a mean-field microkinetic model on rev-vdW-DF2 (worse than guessing on published processes) run on Rh thermal ALD on Rh(111) with CpRh(cod) as precursor and H2O as co-reactant, doses: 10 Pa for 2 s then 100 Pa for 10 s, with 5 s purges, cod: 1,5-cyclooctadiene (remark: this model missed its lab check; the model has no sink for the precursor's carbon, so any that stays limits growth; self-limited growth) finished: net Rh growth per cycle at 400 °C = 1.4 atoms/nm²